formula, space group, system, method, remark, result
gas-phase abstraction Rh(EtCp)(chd) + Br → Rh(cyclo[C(CHCH3)CHCHCHCH])(chd) + HBr, -, "chd: 1,3-cyclohexadiene", r2SCAN-D4//ωB97X-D3(BJ), the same calculation in ωB97M-V missed its lab check on transition metals' reaction enthalpies, ΔH_rxn at 298 K -19.3 kJ/mol
gallium nitride, -, "vacancy–P defect pair (V_N–P_N), net spin 0 μB at charge +1 and 1 μB at charge 0, in a metastable form at charge +1", r2SCAN, "such barriers missed their lab check, and real ones can be far lower", "classical electron capture barrier at charge +1 from the configuration coordinate diagram 0.05 eV; non-radiative electron-capture barrier by Marcus theory, starting from charge state +1 0.05 eV; classical barrier for hole capture at charge state 0 (configuration-coordinate diagram) 0.80 eV; nonradiative hole capture barrier in the Marcus approximation, charge state 0 before capture 0.68 eV"
C vacancy with added 2 H near the interface of SiO2 on the polar faces of 4H-SiC, -, "3.8 Å into the 4H-SiC from interface 1, the Si face, (0001), of 4H-SiC against SiO2", HSE06, one site in one model; not checked against measurements, binding energy (positive if bound) relative to 2 separate atoms of interstitial H 7.0 Å into the 4H-SiC (Fermi level at the VBM of 4H-SiC) 1.51 eV; binding energy (positive if bound) relative to 2 separate atoms of interstitial H 7.0 Å into the 4H-SiC (Fermi level at mid-gap of 4H-SiC) 4.68 eV; binding energy (positive if bound) relative to 2 separate atoms of interstitial H 7.0 Å into the 4H-SiC (Fermi level at the CBM of 4H-SiC) 1.85 eV
"Si(001)/SiO2 interface, model 3", -, "Si dangling bond (backed by three Si, a centre of the Pb family) with As in place of the Si near the interface, 0.9 Å into the Si from interface 1", HSE06, one site in one model; not checked against measurements, passivation reaction energy (negative if exothermic) exchanging atoms with grey As and Si (Fermi level at mid-gap of Si) -1.54 eV
hafnon (hafnium silicate), -, "P–La defect pair (P_Si–La_Hf), charge -2", r2SCAN, -, "Bader atomic charge at a single Hf site (distance to defect centre: 4.3 Å) 2.68 e; Bader atomic charge at a single O site (distance to defect centre: 4.5 Å) -1.49 e; avg. Bader charge (2 O sites, 4.6 Å from defect center) -1.48 e"
Rh(111) (clean), -, "gain peak (mostly the symmetric C-H stretch of CH3 bonded to C) in the infrared difference spectrum (after less before, reacting groups only, field normal to the surface, 20 cm-1 line width) of the step ZnEt2 → ZnEt* + Et*, 1.0 nm² cell", r2SCAN+rVV10, not checked against measurements; the product may have lower forms, "integrated absorption intensity A gained per cell, as for one IR line of equal height 1.4 km/mol"
vdW bilayer of In2S3 with α-In2Se3-type layers stacked AbBcA BaCcB and their four-coordinate sides pointing away from each other, -, "under a vertical pressure of 4 GPa, sites lettered from the bottom, anions in capitals", optB86b-vdW, "not checked against measurements; a layer's own planes slip at some shifts, so it may keep its form only by symmetry", valence band edge Ev relative to the vacuum above the top surface -5.239 eV; conduction band edge Ec relative to the vacuum level on the upper side -4.607 eV
Hf0.5Zr0.5O2 (polar orthorhombic Pca2₁) doped with Ba on 6.25% of the cation sublattice and charge-balanced by vacancies on 3.12% of O sites, -, "(111) film at 0% biaxial strain, one quasi-random Hf15Zr15Ba2O62 cell, single domain, axis 1 the long one and 3 along the polarization as counted from fluorite", LDA, not checked against measurements, elastic constant C44 86 GPa; elastic constant C55 84 GPa; elastic constant C66 108 GPa
the reaction H2* → 2 H* on Ni/Si-terminated NiSi(111) precovered with 6.9 Cl per nm², -, 1.16 nm² cell, harmonic transition-state theory on rev-vdW-DF2, "this method missed its lab check on clean surfaces' barriers; the layer rearranges into a higher form than its reference, and a lower one may exist; DFT didn't follow the whole path", "log10 of the site-normalized backward rate constant in s⁻¹ at unit coverages, 300 °C 10.0"
reaction NH3* + O* → NH2* + OH* on Ir(111) precovered with 6.8 CN per nm², -, 1.03 nm² cell, rev-vdW-DF2, "not checked against measurements; the layer rearranges into a higher form than its reference, and a lower one may exist; the search may have missed a lower arrangement of the layer", "reaction energy E_rxn, non-interacting separate adsorbates 0.89 eV"
N2 on the Al/Ru-terminated (110) surface of RuAl, -, -, RPBE//rev-vdW-DF2, the same calculation in rev-vdW-DF2 missed its lab check on binding energies, Gibbs adsorption energy within the harmonic approximation at 200 °C and 10 Pa 0.57 eV; Gibbs adsorption energy within the harmonic approximation at 300 °C and 10 Pa 0.79 eV; Gibbs adsorption energy within the harmonic approximation at 400 °C and 10 Pa 1.01 eV
zinc-blende ZnS, F-43m, W-for-Zn substitution (W_Zn), DD-RSH-CAM, a charge may not be stable, highest stable defect charge state 3 e